Calculations on tetragonal Ni12AlP3 (P4/mmm) (biaxial ε∥ = -1.6%, (100) plane) with r2SCAN+rVV10 yield a density of states within about 0.4 eV of the Fermi level of 0.714 states/eV per atom.
With DFT-PBEsol, we obtain for monoclinic ordered Zr0.5Ti0.5N (Cm) a density of states within about 0.4 eV of the Fermi level of 0.389 states/eV per atom and an energy relative to the C2 order of -8.519 meV/atom.
Calculations on rhombohedral Ag4Sn3Se8 (R-3m) ((11-20) biaxial strain, ε∥ = -2.4%, ε⊥ = 0) with DFT-r2SCAN yield a density of states within about 0.4 eV of the Fermi level of 0.243 states/eV per atom, an energy relative to the unstrained cell of 12.97 meV/atom and a mean in-plane stress, positive in tension of -3.649 GPa.
Calculations on monoclinic LaY5Sb6 (C2/m) (under +4.5% shear between [100] and [010]) with DFT-r2SCAN yield a density of states within about 0.4 eV of the Fermi level of 0.124 states/eV per atom, an energy relative to the unstrained cell of 7.473 meV/atom and a shear stress of 1.729 GPa.
With LDA (VWN), we obtain for Ir5Co (Amm2) (spins parallel) a density of states within about 0.4 eV of the Fermi level of 1.300 states/eV per atom, a spin polarisation near the Fermi level of 1.51 % and a largest spin moment on one atom of 0.904 μB.
Calculations on orthorhombic BaCa2Zn11 (Immm) (under +2.25% shear between [001] and [100]) with DFT-HSE06 yield a density of states within about 0.4 eV of the Fermi level of 0.302 states/eV per atom, an energy relative to the unstrained cell of 0.679 meV/atom and a shear stress of 0.492 GPa.
With DFT-r2SCAN, we obtain for orthorhombic Mg4La4BiAs3O2 (Amm2) (at the lattice parameters of Mg4La4BiSb3O2) a density of states within about 0.4 eV of the Fermi level of 0.464 states/eV per atom, a shear modulus (Hill average) of 37.27 GPa, a Young's modulus (Hill average) of 89.32 GPa, a Poisson's ratio (Hill average) of 0.198, a longitudinal speed of sound in a polycrystal of 4.208 km/s and a transverse speed of sound in a polycrystal of 2.582 km/s.
Calculations on MnPt2Pd8 (C2/m) (spins ferromagnetic) with DFT-r2SCAN yield a density of states within about 0.4 eV of the Fermi level of 1.149 states/eV per atom, a spin polarisation near the Fermi level of -10.68 % and a largest spin moment on one atom of 4.273 μB.